Q: What does PBE+D3(BJ) give for TaGaAs$_{2}$Br$_{2}$ [Pm, monoclinic]?
A: The theoretical smallest direct gap is 0.762 eV.